chalcopyrite AgInSe₂ | GW (G0W0 from r2SCAN) | calculated widest gap in the density of states around E_F 0.457 eV | calculated energy gap between occupied and unoccupied states 0.457 eV; vs lab value: band gap 1.24 eV (chalcopyrite)
monoclinic MnRh₂TeO₈ (space group P2/m), neutral V_Rh, pure-element reservoirs, 24-atom supercell | GGA-PBEsol (remark: doubtful: the run may have ended in a false, metastable or unconverged electronic or spin state) | defect formation enthalpy ΔH_f 2.99 eV
tetragonal Ir₂AuZn₃(110) surface (space group P4/mmm), 8.7 Å thick film | HSE (remark: doubtful: it includes the strain energy of another functional's geometry) | surface formation energy 1.61 J m-2
monoclinic HfTaNb₂S₈ (space group C2/m), free-standing 2D crystal, 1L | HSE06+D3(BJ) | calculated electronic band gap 0.00 eV
rock-salt HfC (space group Fm3̄m), Au_Hf, 1 in every 16 substituted | optB88-vdW (remark: doubtful: it includes the strain energy of another functional's geometry) | substitution energy E_sub 7.09 eV
orthorhombic Ca₂Zn₃Ge(110) surface (space group Pmc2₁), 11.4 Å thick film | BEEF-vdW | calculated electronic band gap 0.00 eV
monoclinic Mg₂Cd₂HgTe₅ (space group C2), neutral V_Mg, pure-element reservoirs, 30-atom supercell | GGA-PBEsol | defect formation enthalpy ΔH_f 3.45 eV
orthorhombic MgZn₂S₂Se(100) surface (space group Imm2), 5.8 Å thick film | r2SCAN+D3(BJ) | E_vac − E_VBM 6.00 eV
ScCoGa3 (space group Pm-3m), Li substituting for Ga (14-fold site), 1 in 18 | r2SCAN+SOC | DOS near E_F (about ±0.4 eV) 0.461 states/eV per atom
monoclinic CuGeSiP₃(010) surface (space group Cm), 7.5 Å thick film | BEEF-vdW | E_vac − E_VBM 5.38 eV
Sn2Ge3SiN8 (space group Imm2), neutral Si-on-Ge antisite (4-fold site), 28-atom cell, from the pure elements | HSE (remark: doubtful: it includes the strain energy of another functional's geometry) | defect formation enthalpy ΔH_f -1.66 eV
tetragonal SrTe₂ (space group I4/mcm) | HSE | unit-cell parameter a 7.033 angstrom | cell length c 8.469 angstrom | calculated density 5.436 g/cm³ | average nearest-neighbor distance ⟨d_NN⟩ 2.997 angstrom | shortest nearest-neighbor distance 2.773 angstrom
tetragonal TiTaMo₂ (space group P4/mmm), Hf_Ta, 1 in every 8 substituted | r²SCAN | substitution energy E_sub 0.63 eV
BaIrPdIn2 (space group P4/nmm), (100) surface, 4.7 Å film | HSE (remark: doubtful: it includes the strain energy of another functional's geometry) | surface formation energy 0.60 J m-2
cubic Mg₆TiO₈ (space group Fm3̄m), Ga_Mg, Ga doping level: 4.17% | HSE | calculated widest gap in the density of states around E_F 4.367 eV | calculated energy gap between occupied and unoccupied states 0.135 eV | total spin moment per cell 1 Bohr magnetons | largest on-site spin moment 0.363 Bohr magnetons
hexagonal Hf₂GeSb (space group P6₃/mmc), neutral V_Ge, pure-element reservoirs, 32-atom supercell | HSE (remark: doubtful: it includes the strain energy of another functional's geometry) | defect formation enthalpy ΔH_f 3.63 eV
rhombohedral AgCl (space group R3m), S_Cl (site 2 of 4), 1 in every 16 substituted | HSE | calculated widest gap in the density of states around E_F 1.818 eV | calculated energy gap between occupied and unoccupied states 0.000 eV | largest on-site spin moment 0.304 Bohr magnetons; vs lab value: undoped AgCl (Fm-3m): band gap 3.25 eV (indirect)
La₂Rh₂Bi, (100) slab, ≈8-Å-thick layer, indices in the ordered crystal's lattice basis | HSE | DOS near E_F (about ±0.2 eV) 0.252 states/eV per atom
SrRhAs (space group P63/mmc) | HSE12 | DOS near E_F (about ±0.4 eV) 0.658 states/eV per atom
A15 Nb₃Sn (space group Pm3̄n), Sb_Sn, 1 in every 8 substituted | r2SCAN+rVV10+SOC | substitution energy E_sub -0.51 eV
rhombohedral HfZr₃NbN₅ (space group R3m), neutral V_N (site 4 of 5), pure-element reservoirs, 30-atom supercell | GGA-PBEsol | defect formation enthalpy ΔH_f 3.40 eV
monoclinic In₅SnSe₆ (space group Cm), two widely spaced dopants | DFT-LDA (remark: doubtful: the average over energy may be far from the value at the Fermi level itself, and can even change the other way) | DOS near E_F (about ±0.4 eV) 0.181 states/eV per atom
Co2Cu5Al (space group Pmm2) | PBEsol+DMFT | largest long-lived d-shell local moment in the paramagnetic state 1.203 Bohr magnetons | maximum instantaneous local moment of a d shell 1.685 Bohr magnetons | mass enhancement m*/m 2.819
chalcopyrite CdSnP₂ (space group I4̄2d), Na_Cd, 1 in every 10 substituted | LAK (remark: doubtful: it includes the strain energy of another functional's geometry) | substitution energy E_sub 0.98 eV
hexagonal YPd₆Ga₄ (space group P6̄m2), Hg_Ga (9-fold site), 1 in every 12 substituted | HISS | DOS near E_F (about ±0.4 eV) 0.318 states/eV per atom
trigonal ZrSn₄S₂Se₈ (space group P3m1) | r2SCAN50 | calculated widest gap in the density of states around E_F 3.304 eV | calculated energy gap between occupied and unoccupied states 3.304 eV
trigonal Yb₂CN₂O₂ (space group P3̄m1), Se_N, 1 in every 8 substituted | r²SCAN | unit-cell parameter a 3.693 angstrom | cell length c 8.392 angstrom | mean dopant–nearest-neighbour distance 1.715 angstrom | ΔV_atom/V_atom 5.687 %
CdSnWO6 (space group P42nm), (100) surface, 7.3 Å film | HSE | E_vac − E_CBM 4.63 eV
monoclinic Cd₅S₃Se₂ (space group C2), Cu_Cd (site 1 of 3), 1 in every 15 substituted | GGA-PBEsol (remark: doubtful: the moment doesn't fit the electron count, so bands are partly filled on this k-mesh) | calculated widest gap in the density of states around E_F 0.544 eV | calculated energy gap between occupied and unoccupied states 0.000 eV
ScPd2AgGa2 (space group P-3m1) | DFT-LDA | DOS near E_F (about ±0.2 eV) 0.440 states/eV per atom
Pd4NiIn5 (space group P4/mmm), (110) surface, 9.0 Å film | r2SCAN+rVV10 | DOS near E_F (about ±0.2 eV) 0.383 states/eV per atom
rhombohedral Mn₁₂Ge₅ (space group R32), neutral Mn_Ge (10-fold site), cell size N_atoms = 34 | GGA-PBEsol (remark: doubtful) | DOS near E_F (about ±0.4 eV) 1.019 states/eV per atom | electron spin polarization in an energy window around E_F 3.65 % | total spin moment per cell 30.31 Bohr magnetons | largest on-site spin moment 2.667 Bohr magnetons